Crystal, System, Theory, Remark, Mean bond length of N bound to 3 cations (at the surface) [Å], Mean Bader charge of N bound to 3 cations (at the surface) [e], Mean bond length of O bound to 2 cations (at the surface) [Å], Mean Bader charge of O bound to 2 cations (at the surface) [e], Mean bond length of O bound to 3 cations (at the surface) [Å], Mean Bader charge of O bound to 3 cations (at the surface) [e]
free-standing rutile (P42/mnm) GeO₂(101) slab with 6 cation layers, "2×1 cell, with 1 × (3 O replaced by 2 N) on each face per 46 Å² cell", r2SCAN+rVV10, not checked against measurements, 1.84, -1.53, 1.79, -1.22, 1.88, -1.31